At the PET-OMat-S (machine-learned potential) level, the monoclinic Ni1 Rh1 Y3 (010) surface (space group P2_1/m) (7.9 Å film) shows an E_surf of 1.0 J/m².
At the vdW-DF2 level, the rhombohedral Co2 Cu2 Ni1 (10-11) surface (space group R-3m) (6.4 Å film) shows a vacuum work function of 4.5 eV.
At the r2SCAN meta-GGA level, Au substituting for Mo in Zn2Mo3O8 (space group P63mc) (1 in 6) (remark: doubtful: this method may have relaxed the cell to another structure than the given one) shows a lattice parameter a of 5.956 Å, a c-axis length of 9.937 Å and an average distance from the dopant site to its 6 nearest neighbors of 2.219 Å.
According to r2SCAN meta-GGA, orthorhombic In1 K1 Se1 (space group Cmcm) has a lattice parameter a of 4.041 Å, a cell length b of 17.83 Å, a c-axis length of 5.253 Å, a density ρ of 4.087 g cm⁻³, an average nearest-neighbor distance ⟨d_NN⟩ of 2.951 Å and a minimum nearest-neighbour distance of 2.752 Å.
At the r2SCAN meta-GGA level, the Se_Sb defect in tetragonal As1 In4 P2 Sb1 (space group P-4m2) (1 in 4) shows a lattice parameter a of 4.319 Å, a c-axis length of 12.26 Å, an average distance from the dopant site to its 4 nearest neighbors of 2.753 Å and a relative change in volume per atom of -0.160 %.
At the DFT-LDA level, tetragonal Pt1 Zn3 (space group I4/mmm) (remark: doubtful: it includes the strain energy of another functional's geometry) shows a formation energy of -0.4 eV/atom.
At the r2SCAN meta-GGA level, KTiO6I (space group P312) shows a mean atomic volume of 15 Å³ per atom.
At the r2SCAN+SOC level, the cubic Al1 Au2 Zr1 (110) surface (space group Fm-3m) (4.6 Å film) shows a vacuum work function of 4.3 eV.